First-principles data

Q: What does r²SCAN molecular dynamics give for one impact of a neutral 25 eV Kr atom on fluorinated monoclinic HfO2(-111) with 18.3 × 10¹⁴ F atoms/cm² (normally incident, aimed 1.14 Å from F at height 1.0 Å and 1.30 Å from Hf at depth 0.5 Å, substrate temperature 0 K, depths relative to the highest substrate atom, negative above it) (remark: one trajectory, not a mean)?
A: The distance from the projectile to its nearest atom (at 55.2 fs) is 2.05 Å, the distance from the projectile to its nearest atom (at 74.2 fs) is 2.42 Å, the distance from the projectile to its nearest atom (at 134.2 fs) is 2.64 Å, the distance from the projectile to its nearest atom (at 181.8 fs) is 2.85 Å, the distance from the projectile to its nearest atom (at 205.8 fs) is 2.80 Å and the distance from the projectile to its nearest atom (at 253.8 fs) is 3.68 Å.

Q: What does r²SCAN+rVV10 on rev-vdW-DF2 geometries give for an ordered monolayer of the carboxylic acid C7H6O2 (R-COOH → RCOO* + H*, R = phenyl, H* on a surface anion) on clean RuO2(110) surface (5.1 × 10¹⁴ molecules/cm², 2 per cell) (remark: this kind of calculation missed its lab check; r2SCAN+rVV10's magnetism here may be an artefact; such changes were mostly too negative; not every molecule is bonded to the surface; protons moved, so the layer isn't quite the equation's product; without spin, though the layer may be magnetic)?
A: The change in work function on coating is -1.65 eV.

Task: estimate the LAK with a full core hole on r²SCAN geometries result for an O atom (of a hydroxyl; neighbours Ga at 1.87 Å (which has 4 O), In at 2.21 Å (6 O); H at 0.964 Å; 0.96 Å from the defect) at interstitial H (charge +1; as a hydroxyl; nearest metals Ga at 2.4 Å, In at 2.7 Å, Ga at 3.3 Å, Zn at 3.5 Å and Ga at 3.7 Å) in a-InGaZnO4 at a low density of 4.75 g/cm³ (remark: such values missed their lab check; a learned potential made the glass).
Answer: shift of the onset of the O K-edge absorption (relative to the same atom without the defect) 1.62 eV and shift of the centroid of the O K-edge absorption (relative to the same atom without the defect) 0.89 eV

Task: estimate the DFT (LDA) result for AlN with dual cation substitution by Zn (8.33%) and Ti (8.33%) in the layered-hexagonal (h-BN-type) phase, layers held planar (-3% biaxial strain relative to the wurtzite phase's (0001) plane, one Al40Zn4Ti4N48 SQS cell) (remark: not checked against measurements).
Answer: energy relative to the wurtzite film 573.8 meV per formula unit